Simulation summary

Formula & Space group & Case & Theory & Remark & Result \\
\hline
tetragonal MnSc$_{2}$Si$_{2}$Ti & P$\bar{4}$m2 & neutral hydrogen at an interstitial site (H$_{i}$), 24 atoms per supercell, pure elements as reference & LDA & doubtful: it includes the strain energy of another functional's geometry & ΔE$_{f}$ -1.0 eV \\
trigonal Au$_{3}$Ca$_{2}$In$_{2}$Pd & P3m1 & - & r2SCAN+SOC & - & DOS near E$_{F}$ (about ±0.4 eV) 0.417 states/eV per atom \\